DFT-r2SCAN run on TaMo9 (P21/m) finished: mean atomic volume = 15.8 Å³/atom
r2SCAN+rVV10 run on Cs2PtICl3 (Amm2) finished: number of electrons in occupied 3p states per Cl atom = 5.5, mean energy of the filled chlorine 3p states measured from the valence band edge = -2.86 eV
DFT-r2SCAN run on La3PdAg3 (Imm2) finished: rigidity modulus = 11.3 GPa, Young's modulus = 31.7 GPa, Poisson's ratio (μ) = 0.40, density ρ = 7.51 g/cm3, K = 51.0 GPa, elastic anisotropy (universal index) = 1.6
DFT-r2SCAN run on Zr2Rh (Cmcm) finished: reflectivity (450 nm) = 50 %, reflectivity (550 nm) = 61 %, reflectivity (633 nm) = 64 %, reflectivity (650 nm) = 64 %
r2SCAN+U run on FeRhF6 (R-3) finished: calculated electronic band gap = 1.51 eV
r2SCAN+U run on LiAg3Mn2O6 (C2/m) finished: number of electrons in occupied 4d states per Ag atom = 9.7, mean energy of the filled silver 4d states measured from the valence band edge = -3.32 eV, number of electrons in occupied 3d states per Mn atom = 4.8, mean energy of the filled manganese 3d states measured from the valence band edge = -4.20 eV, number of electrons in occupied 2p states per O atom = 5.0, mean energy of the filled oxygen 2p states measured from the valence band edge = -3.32 eV
DFT-r2SCAN run on K2CoPt2S4 (C2/m) finished: cohesive energy with SOC = 3.96 eV/atom
DFT-r2SCAN run on TaNiB2 (Pnma) finished: reflectivity (450 nm) = 48 %, reflectivity (550 nm) = 52 %, reflectivity (633 nm) = 54 %, reflectivity (650 nm) = 55 %